Compound; Symmetry; System; Method; Remark; Result
Ti2NbN3; Immm; (010) surface, 4.3 Å film; GGA-PBE; -; mean density of states in a window of roughly ±0.2 eV centred on EF 0.593 states/eV per atom
Bi2PCl2I; Pmn2_1; -; LDA; -; lowest q = 0 optical phonon frequency ν_opt (minus sign if imaginary) 27.33 cm-1
PbCdSeTe; R3m; neutral lead-on-tellurium antisite (Pb_Te), 28-atom cell; LDA; -; "net magnetic moment of the simulation cell (spin only) 0.004 Bohr magnetons; largest on-site spin moment 0.000 Bohr magnetons"
LaAl2Ge2; P-3m1; neutral La vacancy, under -1.5% of biaxial strain in the (0001) plane, 45-atom cell; r²SCAN; -; mean density of states in a window of roughly ±0.4 eV centred on EF 0.292 states/eV per atom
CaGa4O7; C2/c; neutral gallium vacancy defect (Vac_Ga) (site 2 of 2), 24-atom cell, from the pure elements; r²SCAN; -; E_form 10.1 eV
Hf3ZnCo2Ga3; P-6; -; GGA-PBEsol; -; calculated band gap 0.0 eV
TiSnS3Te; P3m1; -; rSCAN; doubtful; mean density of states in a window of roughly ±0.4 eV centred on EF 0.178 states/eV per atom
monoclinic AlGaO3 (100) surface; -; 20.9 Å film; HSE06@PBE; -; electron affinity χ 3.9 eV